- Pd₃Au₂Sn₃ in R3̄m, No. 166: PET-OMAD-S (machine-learned potential) bulk modulus 114 GPa
- Hf₃NbO₈ in Cmmm, No. 65, -1% uniaxial strain along [001]: r2SCAN (remark: doubtful: a missing or small moment may come from starting with too little spin, or none) density of states within about 0.4 eV of the Fermi level 0.410 states/eV per atom
- KOsBr₆ in R3̄m, No. 166, at 1 GPa: PBEsol volume 31.9 Å³/atom
- Fe₂CoPd₉ in P4/mmm, No. 123: PBEsol volume 13.9 Å³/atom